Task: estimate the mTASK result for barium incorporated on the yttrium sublattice in beta-yttrium disilicate (1 of 6 replaced).
Answer: M_tot per cell 1 Bohr magnetons and max. atomic spin moment m_s 0.247 Bohr magnetons

Q: What does DFT-PBEsol give for Cu8Ge in I4/mmm?
A: The mean atomic volume is 11.7 Å^3/atom.

Task: estimate the vdW-DF3-opt1 result for the (100) surface of Sc3Pt2Al in Immm (3.5 Å film).
Answer: density of states N(E) averaged over approximately E_F ± 0.2 eV 1.040 states/eV per atom

Q: What does PBEsol+DMFT give for fluorine incorporated on the nitrogen sublattice in δ′-niobium nitride (25% F doping)?
A: The maximum PM-phase persistent d-shell moment is 0.185 Bohr magnetons and the maximum instantaneous local moment of a d shell is 1.662 Bohr magnetons.

Q: What does DFT-HSE06 give for a (100)-oriented SiGe surface in C2 (film thickness: 7.9 Å, termination: H)?
A: The ionization potential is 5.42 eV.

Q: What does DFT-HSE06 give for BaOsF6 in R-3m?
A: The mean atomic volume is 15.1 Å^3/atom.

Q: What does DFT (LDA) give for the neutral cadmium vacancy (site 4 of 7) in Cd7SSe2Te4 in Cm (28-atom supercell) (remark: doubtful: the moment doesn't fit the electron count, so bands are partly filled on this k-mesh)?
A: The M_tot per cell is 1.031 Bohr magnetons and the max. atomic spin moment m_s is 0.325 Bohr magnetons.

Q: What does r2SCAN+D3(BJ) give for a free-standing 2D crystal of NpSeO5 in P2_1/m (2L)?
A: The ionization potential is 6.58 eV.

Q: What does HSEsol give for the (100) facet of MgSO4 (magnesium sulfate) in I-4 (13.1-Å-thick slab)?
A: The electron affinity χ is 2.82 eV.

Q: What does r2SCAN+rVV10 give for germanium incorporated on the gallium sublattice in wurtzite-derived beta-copper gallium oxide (1 of 8 replaced)?
A: The computed ε(lowest unoccupied) − ε(highest occupied) is 0.000 eV.

Q: What does DD-r2SCANH give for Zn6S3Se2Te in P3m1?
A: The computed maximum gap around the Fermi energy is 1.668 eV and the computed ε(lowest unoccupied) − ε(highest occupied) is 1.668 eV.

Task: estimate the DFT-PBEsol result for a (100)-oriented EuCoGe3 surface in I4mm (6.4-Å-thick slab).
Answer: max. atomic spin moment m_s 6.752 Bohr magnetons

Q: What does DFT-r2SCAN give for SrAg2S2 in P-3m1?
A: The computed minimum direct band gap is 1.260 eV.

Q: What does DFT-PBEsol give for K2NaGa3Te6 in C2/m?
A: The enthalpy of formation is -0.47 eV atom⁻¹.

Q: What does DFT-HSE06 give for lithium incorporated on the silver sublattice in AgAl6 in R-3m (1 of 4 replaced)?
A: The substitution energy is -0.40 eV.

Q: What does DFT-PBEsol give for NbVMo8Si6 in C2?
A: The density of states N(E) averaged over approximately E_F ± 0.4 eV is 0.628 states/eV per atom.